First-principles data

rutile (titanium(IV) oxide), defect pair of an aluminum substitutional on titanium and an oxygen vacancy, charge 0, spin 1/2, about C1 symmetry, nucleus: Al with 5 O at 1.76 to 1.95 Å, part of the defect, 2.87 Å from the atom with the most spin
functional: HSE06 hybrid DFT
remark: the isotropic part lacks core polarization
smallest-magnitude principal component of A(²⁷Al): 21.8 MHz
intermediate-magnitude principal value of the ²⁷Al hyperfine tensor: 22.1 MHz
²⁷Al principal hyperfine constant Aii (largest in magnitude): 23.7 MHz

gaseous SeMe(SMe)⁻, doublet, anion of: (methanethiolato)(methyl)selenium
functional: ωB97X-D3(BJ)
zero-point vibrational energy: 2.040 eV

amorphous multicomponent oxide with In, Ga and Zn cations in a mole ratio of 2:1:1, Ga atom (bonded to 4 O at 1.80 to 1.91 Å) (the higher in coupling of 2 such), non-defective cell, melt-quench realization 1
functional: HSE06 on r2SCAN geometries
remark: such values missed their lab check; a learned potential made the glass
⁷¹Ga NMR quadrupolar coupling parameter C_Q: 19.9 MHz

regular Si-Si bond near the SiO2/Si(001) interface, 0.2 Å into the amorphous SiO2 from interface 2, total charge 0, reaction: Si-Si + HCl → Si-Cl + H-Si
functional: RPBE
remark: one path at one site in one model; an end point may not be fully relaxed; the path dips below its end; not checked against measurements
energy change from the isolated neutral site and gaseous HCl to the final state: 2.82 eV

4H-carborundum, defect pair of a boron substitutional on carbon and a boron substitutional on silicon, 4H polytype, charge -1, spin 1/2, on the hexagonal site of Si and the quasi-cubic site of C, about Cs symmetry, nucleus: Si with 3 C at 1.89 to 1.91 Å and 1 B at 1.94 Å, 1.94 Å from the atom with the most spin
functional: DD-PBE0 on HSE06 geometries
remark: the isotropic part lacks core polarization
Fermi-contact hyperfine coupling a for silicon-29: 13.2 MHz
²⁹Si dipolar hyperfine coupling T (A∥ = a_iso + 2T): -0.82 MHz

wurtzite gallium mononitride [P6_3mc, hexagonal], defect pair of an iron substitutional on gallium and a nitrogen vacancy, charge +1, spin 5/2, about Cs symmetry, nucleus: Ga with 3 N at 1.93 to 1.94 Å, 3.21 Å from the atom with the most spin, mean of 2 alike
functional: r2SCAN on HSE06 geometries
remark: the isotropic part lacks core polarization; in a test radical the isotropic part was over 25% off the all-electron value
Fermi contact term for ⁶⁹Ga: 25.4 MHz
Ga-69 dipolar hyperfine constant A_dip (A∥ = A_iso + 2A_dip): 2.51 MHz

wurtzite GaN with Gd on 8.33% of the cation sites, (0001) film at 0% biaxial strain, one quasi-random Ga44Gd4N48 cell
functional: r2SCAN+rVV10
remark: this method missed its lab check
ε∞,⊥: 5.65
high-frequency dielectric constant parallel to the c axis: 5.79

interstitial Mo atom in porous organosilicate glass (SiCOH) with two methyls per three Si atoms, charge state 0, averaged over cells
functional: r2SCAN meta-GGA
remark: the glass is a bond-switching model
Bader atomic charge of Mo at the migration starting point: 1.00 e
total spin moment at the initial state (IS) of the hop: 4 μ_B
distance from Mo to its nearest atom at the start of migration: 1.72 angstrom
strain energy of the amorphous host at the initial state of the hop: 5.08 eV

elementary step cyclo[CH2CH2CH2CH2CH2]* → cyclo[CH2CH2CH2CH2CH]* + H* on the Al/Co-terminated CoAl(110) surface
functional: RPBE//rev-vdW-DF2
remark: the reactant is unbound in this method, so this means little
activation barrier relative to the adsorbed reactant: 0.83 eV

pristine NiSi(010) in the Pnma setting with b as the smallest lattice parameter, C atom (in C2H5S; bonded to 3 H and C) of reacted EtSH (split into C2H5S (on Si) and H (on Si)), surface coverage 0.89 nm⁻²
functional: r2SCAN ΔSCF on r2SCAN+rVV10 geometries
remark: its lab check passed, but had no case like this; the thin slab distorts; the surface is metastable, as it has a lower form; other products may be lower
C 1s core-level binding energy (CLBE, Fermi-level reference, aligned to one measured peak): 285.17 eV

5-layer stack of WSe2 in AbA CaC BcB CbC BaB stacking, sites labeled bottom to top, uppercase for anions and lowercase for cations
functional: r2SCAN+rVV10
lattice constant a (taken from the isolated layer and kept fixed): 3.303 angstrom

clean (001)-oriented monoclinic HfO2 surface, S atom (bonded to H and C, and to Hf of the surface; donating an H bond to O) of intact adsorbed EtSH, surface coverage 0.95 nm⁻²
functional: HSE06 ΔSCF on r2SCAN+rVV10 geometries
remark: its lab check passed, but had no case like this; the surface is metastable, as it has a lower form; at best metastable, as a reacted form is lower
S 2p3/2 BE (vs. E_vac of the adsorbate-free surface, one-point calibration to experiment): 169.20 eV

alpha-BiLi, r2SCAN-relaxed structure
functional: LAK
G/A (ballistic) across (001): 0.434 ×10¹⁵ S/m²
G/A (ballistic) across (100): 0.767 ×10¹⁵ S/m²
G/A (ballistic) across (110): 0.867 ×10¹⁵ S/m²
G/A (ballistic) across (101): 0.710 ×10¹⁵ S/m²
G/A (ballistic) across (111): 0.834 ×10¹⁵ S/m²

H-terminated Ge(001)-(2×1), reaction H* + H* → H2(g) (recombinative desorption) at the two atoms of one dimer (Ge-H and Sn-H), lateral cell area of 2.56 nm²
functional: r2SCAN+rVV10
remark: the surface rearranged as it relaxed
R(H-H) in the transition-state geometry, new bond: 1.13 angstrom
R(Ge-H) in the transition-state geometry, bond broken: 1.68 angstrom
R(Sn-H) in the transition-state geometry, bond broken: 2.32 angstrom
lower bound on the imaginary vibrational wavenumber of the transition state: 1206 cm^-1

InMe3 adsorbed on bare In0.5Ga0.5As(110), coverage 0.69 per nm², intact
functional: r2SCAN+rVV10
remark: partly dissociated, with a bond stretched by over 18%; the alloy is an ordered stand-in
shortest bond length between an In atom of the adsorbate and an As atom of the surface: 2.68 angstrom
shortest bond length between an C atom of the adsorbate and an Ga atom of the surface: 2.02 angstrom
largest change in In-C bond length on adsorption: 0.539 angstrom

isolated neutral Ar–Tc diatomic system, lowest state identified, atoms colliding head-on, vs. initial relative kinetic energy
functional: scalar-relativistic r2SCAN
remark: not checked against measurements
closest-approach distance at 1000 eV: 0.560 angstrom
closest-approach distance at 3000 eV: 0.3831 angstrom

F on O's site in a stack of amorphous HfO2 between Pt(111) electrodes, 2.7 Å from the electrode's outer plane at interface 1, at a site bonded to 2 Hf + 1 Pt, 9.9×10¹³ per cm²
functional: r2SCAN meta-GGA
remark: one site in one model; only its sign was checked against measurements
electron injection barrier shift (positive = EWF increase): -0.01 eV

a free-standing (-111) film of 5 cation layers cut from monoclinic (P21/c) ZrO2, with 4 × (O replaced by 2 F) on each face per 44 Å² cell
functional: r2SCAN on r2SCAN+rVV10 geometries
remark: not checked against measurements
surface energy γ (mean of both faces, relative to the crystal and free HF and H2O at 0 K): -1.25 J/m^2
E_form referenced to monoclinic P21/c bulk and free molecular HF and H2O at 0 K: -345.7 meV per cation
E_sub per substitution of 2 F for one O on the pristine slab, using HF and producing H2O (negative when energetically favoured): -1.654 eV
absolute difference in E_vac between the top and bottom surfaces: 0.00 eV

oxygen interstitial defect in a-Ga-Zn-O, Ga/Zn = 1/1, at a site where it rests at charge 0 as a peroxide ion, with O bonded to Zn at 2.02 Å, Ga at 2.04 Å, Zn at 2.25 Å, and O bonded to Zn at 1.99 Å, Zn at 2.02 Å
functional: r2SCAN meta-GGA
remark: a learned potential made the glass; not checked against measurements, and a related check on crystals missed; one site in one model
ε(0/-2) − Ev: 0.70 eV

*CH3CH2C(O)CHCHCHCH → *CH3CH2C(O)CHCHCHC + *H over Ru(0001)
functional: r2SCAN+rVV10//rev-vdW-DF2
remark: the same calculation in rev-vdW-DF2 missed its lab check
activation barrier relative to the adsorbed reactant: 0.36 eV

bare Si(100), with buckled dimers (p(2×2)) versus amorphous Si2N2O with 1.7 NH2, 3.4 OH and 3.4 NH per nm², initial uptake of methylsilane with no inhibitor, precursor at 10 Pa
functional: transition-state theory on rev-vdW-DF2//r2SCAN+rVV10 (no better than guessing on published processes)
remark: this method missed its lab check on sticking probabilities; first steps on ideal surfaces, not a film's selectivity; one patch of a glass that a learned potential made; the slab has a lower form; this approach missed its lab check on selectivity; uptake on bare Si may be too low
log10 of the ratio of the uptake rate on bare Si to that on Si2N2O at 400 °C: 8.5
log10 of the ratio of the uptake rate on bare Si to that on Si2N2O at 500 °C: 7.1

2H-molybdenum(IV) selenide [P6_3/mmc, hexagonal], interstitial carbon atom
functional: HSE06 hybrid DFT
nearest-neighbour C–Se distance, charge state 0: 1.81 angstrom
nearest-neighbour C–Se distance, charge state -1: 1.83 angstrom
nearest-neighbour C–Se distance, charge state -2: 1.85 angstrom

gaseous GeCl2(OH)2, name: dichlorodihydroxygermane
functional: ωB97M-V//ωB97X-D3(BJ)
contribution of chlorine 3p atomic orbitals to the molecular orbital that loses an electron on vertical ionization: 93 %
contribution of oxygen 2p atomic orbitals to the molecular orbital that loses an electron on vertical ionization: 7 %
hole-orbital RMS radius (vertical ionisation): 2.1 angstrom

ZnInGaO4 (IGZO) [R3m, rhombohedral], tantalum substitutional on indium, using elemental reference phases for the atomic chemical potentials
functional: r2SCAN with HSE06 band edges
remark: not checked against measurements
formation energy (EF = Eg/2): -4.95 eV
equilibrium charge state for a mid-gap Fermi level: 2 e